1. Sr3Zn11 in Immm: r2SCAN formation energy -0.2 eV/atom
2. Sc2Rh6B(111) slab in Fm-3m, thickness t = 13.7 Å: HSE06 work function 4.5 eV
3. La4SbSe2S in Imma, V_La (q = 0) defect (next to 2 S, 1 Sb and 3 Se), calculated in a cell of 32 atoms: optPBE-vdW density of states within about 0.4 eV of the Fermi level 0.520 states/eV per atom
4. Zr6NbRh5 in Immm: PET-OMat-S (machine-learned potential) volume 18 Å³/atom
5. ordered Cd0.5Hg0.5Te0.75S0.25 in P1: PBEsol energy of mixing from CdHgS2 and CdHgTe2 in the I-42d structure 14.35 meV/atom
6. PtTaNbTe6 in Cm: r2SCAN+rVV10 volume 27 Å³/atom
7. LiLa2FeO6 in R-3, Cd_Fe defect, 1 of 4 replaced: r2SCAN (remark: not the ground state; doubtful) mean distance from the doped site to its 6 nearest neighbours 2.056 Å
8. Ti2AlC MAX phase: LDA density of states within about 0.4 eV of the Fermi level 0.410 states/eV per atom
9. Pt3Ni2Al in Cmmm, (010) surface, 17.4 Å film: HSE06 density of states within about 0.2 eV of the Fermi level 0.243 states/eV per atom, spin polarisation near the Fermi level -11.50 %
10. MgTiTa in P4/nmm, (110) surface, 9.2 Å film: r2SCAN+SOC density of states within about 0.2 eV of the Fermi level 1.046 states/eV per atom
11. SnGeO3 in R-3: HISS calculated smallest direct gap 4.289 eV
12. TiRh3 in Pm-3m, Pb substituting for Ti, 1 in 8: r2SCAN lattice constant a 3.842 Å, mean distance from the doped site to its 12 nearest neighbours 2.783 Å, change in volume per atom 1.697 %
13. MgVO3(010) slab in Cmcm, thickness t = 20.3 Å: HSE06 net magnetic moment 0.2 μB/atom
14. Co2AlGe in P4/mmm, Si_Ge defect, 1 of 8 replaced: PBEsol density of states within about 0.4 eV of the Fermi level 0.565 states/eV per atom
15. SnCo3Ge2 in P6/mmm: HSE06 calculated band gap 0.0 eV
16. ordered Hg0.4Zn0.6S0.8Te0.2 in Cm: PBEsol calculated band gap 0.0 eV
17. Nb3Te4 in P63/m, Ca substituting for Nb, 1 in 12: rev-vdW-DF2 (remark: doubtful: it includes the strain energy of another functional's geometry) substitution energy -0.9 eV
18. ordered Mg0.5Zn0.5S0.75Te0.25 in P3m1, Zn_i (q = 0) defect, 32-atom supercell, elemental reference states: MS-B86bl (remark: doubtful: it includes the strain energy of another functional's geometry) formation energy 2.3 eV
19. WOBr2I2 in C2/m, S_Br defect, x_S = 10%: r2SCAN+rVV10 lattice constant a 13.26 Å, lattice constant b 3.752 Å, lattice constant c 9.141 Å, mean distance from the doped site to its nearest neighbour 2.135 Å, change in volume per atom 0.132 %
20. ScCuOS in R-3m: r2SCAN formation energy -2.1 eV/atom
21. Ga6AlN7 in Cm, V_N (q = 0) defect (site 1 of 7), 28-atom supercell, elemental reference states: r2SCAN formation energy 4.2 eV
22. InAl5As4Sb2 in P3m1, Hg_Al defect (site 4 of 5), 1 of 20 replaced: r2SCAN substitution energy 1.1 eV
23. YPtAg in Cmcm: MACE-MPA-0 (machine-learned potential) shear modulus (Hill average) 30.71 GPa, Young's modulus (Hill average) 82.59 GPa, Poisson's ratio (Hill average) 0.344, longitudinal speed of sound in a polycrystal 3.536 km/s, transverse speed of sound in a polycrystal 1.722 km/s, elastic Debye temperature 209.0 K
24. Au4Zn3In in P4/mmm, V_Au (q = 0) defect, calculated in a cell of 32 atoms: PBEsol density of states within about 0.4 eV of the Fermi level 0.276 states/eV per atom
25. FeCoPd6 in P4/mmm: PBEsol density of states within about 0.4 eV of the Fermi level 1.225 states/eV per atom, spin polarisation near the Fermi level -54.07 %, largest spin moment on one atom 3.207 μB
26. Cs2PbCl6(10-10) slab in P-3m1, thickness t = 18.9 Å: r2SCAN+D3(BJ) (remark: doubtful: it includes the strain energy of another functional's geometry) surface energy 0.2 J/m2
27. Zr5Ru(100) slab in C2/m, thickness t = 10.2 Å: HSE06 (remark: doubtful: it includes the strain energy of another functional's geometry) surface energy 1.6 J/m2
28. CsBr3(001) slab in Pnma, thickness t = 14.3 Å: PBEsol electron affinity 4.1 eV
29. WRh in Pmma, (100) surface, 8.8 Å film: LDA density of states within about 0.2 eV of the Fermi level 0.854 states/eV per atom
30. Ti2SnN, (11-20) film, about 8 Å thick (on the ordered crystal's own axes), with Pb for the outermost Sn: HSE06 density of states within about 0.2 eV of the Fermi level 0.365 states/eV per atom
31. Ta3V2C5 in R-3m, v_C (q = 0) defect (next to 6 V), 40-atom supercell, elemental reference states: r2SCAN+D3(BJ) formation energy -0.2 eV
32. IrSn2 in Fm-3m, As_Sn defect, 1 of 16 replaced: rev-vdW-DF2 density of states within about 0.4 eV of the Fermi level 0.428 states/eV per atom